DFT results

Crystal & Symmetry & Method & Result \\
\hline
O7 Ta2 Th1 & C2/m & GW (G0W0 from r2SCAN) & computed E_gap 4.6 eV \\
In7 Sn3 & C2/m & r2SCAN meta-GGA & spectral reflectance R(λ) at 450 nm 80 %; spectral reflectance R(λ) at 550 nm 81 %; spectral reflectance R(λ) at 633 nm 82 %; spectral reflectance R(λ) at 650 nm 82 % \\
Al3 In1 La2 Pd4 & P-4m2 & r2SCAN meta-GGA & CIELAB lightness L* 83; color coordinate a* -4; b* coordinate in CIELAB colour space 16; CIELAB chroma 16 \\
Gd2 Hf1 O5 & C2/c & r2SCAN meta-GGA & incompressibility 138 GPa \\
N1 Pt1 Ti2 & R-3m & r2SCAN meta-GGA & real relative permittivity (n² − k²) at 633 nm -5.3; Im(ε) at 633 nm 15 \\
LiBa3Ru2O9 & Cmcm & r2SCAN meta-GGA & formation energy from the elements -2.2 eV/atom \\
As1 Ba1 Se3 & P2_1/c & HSE06 hybrid DFT & computed E_gap 2.4 eV \\
La4 Rh3 Si1 & Pmm2 & r2SCAN meta-GGA & shear modulus of elasticity 13.0 GPa; Young's modulus E 36.7 GPa; ν 0.41; crystal density 7.59 g/cm³; bulk modulus under hydrostatic loading 70.3 GPa; A^U 3.0 \\